DFT results

Compound & Space group & Case & Functional & Remark & Result \\
\hline
ScRuGa5 & P4/mmm & neutral Sc vacancy, 28-atom cell, from the pure elements & r2SCAN & - & formation energy 2.8 eV \\
Cr3 V2 W1(100) surface & No. 65 & 6.2 Å film & HSE06 & - & work function 4.9 eV \\
Mg2 S1 Te1(110) surface & No. 122 & 10.7 Å film & r2SCAN & - & calculated band gap 3.1 eV \\
Hg2 Mg1 Te3(100) surface & No. 36 & 20.6 Å film & TM & doubtful: it includes the strain energy of another functional's geometry & surface energy 0.1 J/m² \\
Ta1 Zn3(10-10) surface & No. 194 & 11.9 Å film & r2SCAN & - & density of states within about 0.2 eV of the Fermi level 0.409 states/eV per atom \\
ScPtAgZn & F-43m & (110) surface, 9.0 Å film & HSE06 & - & work function 4.0 eV \\
Br1 O4 Tl1 & No. 62 & Cd_Tl center, 1 in 4 & r2SCAN & - & lattice constant a 9.052 Å; lattice constant b 5.785 Å; lattice constant c 7.751 Å; mean distance from the doped site to its 10 nearest neighbours 2.841 Å; change in volume per atom -4.301 % \\
Cu2 Nb1 Ti2 W1 & No. 99 & - & BEEF-vdW & - & calculated band gap 0.0 eV \\
Be1 Li1 Sb1 & No. 36 & Mg_Li center, 1 in 8 & PET-OMat-S (machine-learned potential) & - & substitution energy 1.0 eV \\
alpha-Ti3C2Si & - & Be_Si center, 1 in 8 & PET-MAD-S 1.6 (machine-learned potential) & - & substitution energy 1.4 eV \\
C1 Cr3 Ga1 & No. 63 & - & PBEsol & - & lattice constant a 2.822 Å; lattice constant b 9.859 Å; lattice constant c 7.803 Å \\
Pd5InSe & P4/mmm & Br substituting for Se, 1 in 4 & LDA & doubtful: it includes the strain energy of another functional's geometry & substitution energy 1.0 eV \\
Al3 Ni1 Pt1 & No. 156 & Co_Pt center, 1 in 6 & PET-OMat-S (machine-learned potential) & - & substitution energy 1.3 eV \\
Rb2TiCl4Br2 & I4/mmm & (100) surface, 7.1 Å film & HSE06 & - & calculated smallest direct gap 3.311 eV \\
Ag3ZnIn3 & P63/mmc & (0001) surface, 4.5 Å film & PBEsol & doubtful & density of states within about 0.2 eV of the Fermi level 0.560 states/eV per atom \\
keatite (SiO2) & - & Ga_Si center (site 1 of 2), 1 in 12 & AM05 & doubtful & calculated gap between filled and empty levels 0.000 eV \\
Sc4 Zr5(110) surface & No. 139 & 20.2 Å film & r²SCAN+D3(BJ)-ATM & - & surface energy 1.4 J/m² \\
Al2 Hf1 Ti2(100) surface & No. 127 & 11.1 Å film & HSE06 & - & density of states within about 0.2 eV of the Fermi level 0.679 states/eV per atom \\
Ag2 Al2 Ba1 & No. 139 & V_Ag^{0} center, 25-atom cell, from the pure elements & MS-B86bl & doubtful: it includes the strain energy of another functional's geometry & formation energy 1.0 eV \\
Ba2UCoO6 & Fm-3m & Nb substituting for U, 1 in 4 & PBEsol+SOC & doubtful & density of states within about 0.4 eV of the Fermi level 0.497 states/eV per atom; net spin moment of the cell 5.106 μB; largest spin moment on one atom 2.418 μB; largest orbital moment on one atom, in size 0.289 μB \\
Ag1 In1 S3 Ti1(010) surface & No. 63 & 15.1 Å film & HISS & - & calculated smallest direct gap 0.570 eV \\
Ge1 Pt1 Zr1(001) surface & No. 62 & 11.5 Å film & LDA & - & work function 4.3 eV \\
S8 Sn1 Zr4 & No. 166 & Bi_Zr center (site 1 of 2), 1 in 8 & rev-vdW-DF2 & - & density of states within about 0.4 eV of the Fermi level 0.373 states/eV per atom \\
Hf1 Mg1 Zn2 & No. 225 & - & r²SCAN+SOC & - & formation energy -0.1 eV per atom \\
Br1 Ca1 I2 K1 & No. 11 & - & r²SCAN+D3(BJ) & - & hole mass (harmonic mean over directions) 1.532 m_e \\
Au1 Co1 F6 & - & Rh_Co center in a sheet, 1 in 4 & r2SCAN & - & electron affinity 7.4 eV \\
Ag1 Bi1 Cu2 F8 & No. 97 & Cr_Cu center, 1 in 4 & r2SCAN & doubtful: the moment doesn't fit the electron count, so bands are partly filled on this k-mesh & net spin moment of the cell 6.714 μB; largest spin moment on one atom 3.162 μB \\
La1 Mg1 Ru1(10-10) surface & No. 189 & 6.3 Å film & PBEsol & - & calculated band gap 0.0 eV \\
Cl1 Cs5 F4(110) surface & No. 12 & 8.1 Å film & HISS & - & ionization potential 6.8 eV \\
gamma-InSe & No. 160 & Zn_Se center (site 2 of 2), 1 in 14 & LDA & - & net spin moment of the cell 0.000 μB; largest spin moment on one atom 0.000 μB \\
ScNi4Au & F-43m & neutral Au vacancy, 24-atom cell, from the pure elements & HSE06 & doubtful: it includes the strain energy of another functional's geometry & formation energy 2.4 eV \\
Al1 Ge3 Pt4 Sr2 & No. 115 & Si_Ge center (4-fold site), 1 in 12 & HSE06 & - & density of states within about 0.4 eV of the Fermi level 0.437 states/eV per atom \\